ZrSi (zirconium monosilicide) (Cmcm), 0.2 at.% Si-rich by RPBE + transition-state theory with r2SCAN vibrations (remark: the same calculation in r2SCAN missed its lab check on diffusion in compounds; a lower path may exist) → Arrhenius activation energy at 300 °C of the net-transport (not tracer) diffusivity of Zr (along b) 3.58 eV, log10 of the net-transport (not tracer) diffusivity of Zr in cm²/s at 100 °C (along b) -53.0, log10 of the net-transport (not tracer) diffusivity of Zr in cm²/s at 300 °C (along b) -36.1, log10 of the net-transport (not tracer) diffusivity of Zr in cm²/s at 400 °C (along b) -31.4
Al3Zr (zirconium trialuminide) (I4/mmm), tetragonal D0_23, Zr excess of 0.2 at.% by PBEsol + transition-state theory with r2SCAN vibrations (remark: the same calculation in r2SCAN missed its lab check on diffusion in compounds; a lower path may exist) → Arrhenius activation energy at 300 °C of the net-transport (not tracer) diffusivity of Zr (in the basal plane) 2.33 eV, log10 of the net-transport (not tracer) diffusivity of Zr in cm²/s at 100 °C (in the basal plane) -36.2, log10 of the net-transport (not tracer) diffusivity of Zr in cm²/s at 300 °C (in the basal plane) -25.2, log10 of the net-transport (not tracer) diffusivity of Zr in cm²/s at 400 °C (in the basal plane) -22.2